First-principles data

thermal ALD of Ni2Si on Ni-terminated δ-Ni2Si(100) (axes b < a < c) from Ni(iPr-amd)2, then SiHCl3, then H2, doses: 10 Pa for 2 s then 100 Pa for 10 s then 100 Pa for 10 s, with 5 s purges, iPr-amd: N,N'-diisopropylacetamidinate by a mean-field microkinetic model on rev-vdW-DF2 (worse than guessing on published processes) (remark: this model missed its lab check; growth from the precursor alone may be false; the model has no sink for the precursor's carbon, so any that stays limits growth; unlimited, CVD-like growth from an endless supply of gas, with solid C favoured) → net Ni loading per cycle at T = 300 °C 40 atoms/nm², net Si loading per cycle at T = 300 °C 20 atoms/nm²